DFT results

crystal  case  functional  remark  result
the reaction Ti(CH3)2* → Ti(CH3)* + CH3* on N/Ti-terminated TiN(100)  -  harmonic transition-state theory on rev-vdW-DF2  this method missed its lab check on barriers  log10 of the forward rate constant in s⁻¹ (200 °C) -1.9; log10 of the forward rate constant in s⁻¹ (300 °C) 1.1; log10 of the forward rate constant in s⁻¹ (400 °C) 3.2; log10 of the backward rate constant in s⁻¹ (300 °C, per site at unit coverages) 12.3
bond scission of adsorbed AlHCl2 that gives AlCl2* and H* on ruthenium (0001)  -  harmonic transition-state theory on RPBE//rev-vdW-DF2  -  log10 of the forward rate constant in s⁻¹ (200 °C) 12.9; log10 of the forward rate constant in s⁻¹ (300 °C) 13.0; log10 of the forward rate constant in s⁻¹ (400 °C) 13.1; log10 of the backward rate constant in s⁻¹ (300 °C, per site at unit coverages) 13.1; log10 of the reaction probability per collision from the gas (300 °C) 0.0
the reaction MoO2Br2* + H* → MoO2Br* + HBr* on Mo(110)  -  harmonic transition-state theory on r2SCAN+rVV10//rev-vdW-DF2  the same calculation in rev-vdW-DF2 missed its lab check on barriers; only an estimate, as no saddle converged  log10 of the forward rate constant in s⁻¹ (200 °C, per site at unit coverages) -13.0; log10 of the forward rate constant in s⁻¹ (300 °C, per site at unit coverages) -8.2; log10 of the forward rate constant in s⁻¹ (400 °C, per site at unit coverages) -4.8
the reaction C2H5* → C2H4* + H* on Si-terminated hexagonal MoSi2(10-11)  -  harmonic transition-state theory on rev-vdW-DF2  this method missed its lab check on barriers; the surface itself rearranges  log10 of the forward rate constant in s⁻¹ (200 °C) -0.3; log10 of the forward rate constant in s⁻¹ (300 °C) 1.9; log10 of the forward rate constant in s⁻¹ (400 °C) 3.4; log10 of the backward rate constant in s⁻¹ (300 °C, per site at unit coverages) 0.8
bond scission of adsorbed IrI3 that gives IrI2* and I* on iridium (111)  -  harmonic transition-state theory on r2SCAN+rVV10//rev-vdW-DF2  the same calculation in rev-vdW-DF2 missed its lab check on barriers  log10 of the forward rate constant in s⁻¹ (200 °C) 10.6; log10 of the forward rate constant in s⁻¹ (300 °C) 10.9; log10 of the forward rate constant in s⁻¹ (400 °C) 11.1; log10 of the backward rate constant in s⁻¹ (300 °C, per site at unit coverages) 9.5
reaction Rh(EtCp)(chd)* + O* → Rh(chd)* + cyclo[C(CH2CH3)(O)CHCHCHCH]* on Rh(111)  chd: 1,3-cyclohexadiene  harmonic transition-state theory on rev-vdW-DF2  this method missed its lab check on barriers; the path may rise further; a lower path, on which other bonds change too, may exist; only an estimate, as no saddle converged  log10 of the forward rate constant in s⁻¹ (200 °C, per site at unit coverages) 4.1; log10 of the forward rate constant in s⁻¹ (300 °C, per site at unit coverages) 5.5; log10 of the forward rate constant in s⁻¹ (400 °C, per site at unit coverages) 6.5; log10 of the backward rate constant in s⁻¹ (300 °C, per site at unit coverages) -3.0
cleavage of hydrogen from surface-bound AlH3F, with AlH2F and H both staying adsorbed, on RuAl(100) terminated by aluminum  -  harmonic transition-state theory on rev-vdW-DF2  this method missed its lab check on barriers  log10 of the forward rate constant in s⁻¹ (200 °C) 3.8; log10 of the forward rate constant in s⁻¹ (300 °C) 5.6; log10 of the forward rate constant in s⁻¹ (400 °C) 6.8; log10 of the backward rate constant in s⁻¹ (300 °C, per site at unit coverages) 10.0
formation of dmap* and SiH3* from SiH3OCH(CH2N(CH3)2)(CH3)* on the (111) surface of nickel  dmap: 1-dimethylamino-2-propoxide  harmonic transition-state theory on rev-vdW-DF2  this method missed its lab check on barriers; the path may rise further; it probably has a faster way to split; only an estimate, as no saddle converged; further bonds break past the saddle  log10 of the forward rate constant in s⁻¹ (200 °C) 9.6; log10 of the forward rate constant in s⁻¹ (300 °C) 10.1; log10 of the forward rate constant in s⁻¹ (400 °C) 10.4; log10 of the backward rate constant in s⁻¹ (300 °C, per site at unit coverages) -1.6; log10 of the reaction probability per collision from the gas (300 °C) -0.2